L12 MnZn3 (space group Pm-3m), on the lattice of VZn3 | r²SCAN | density of states within about 0.2 eV of the Fermi energy 0.472 states/eV per atom | avg. Fermi velocity v_F 6.523 10⁵ m/s | degree of spin polarisation around E_F -43.08 % | maximum site-projected spin moment 3.536 μ_B; vs experiment: unstrained MnZn3 (α): ordered moment = 2.5 μB (for Mn, neutron diffraction)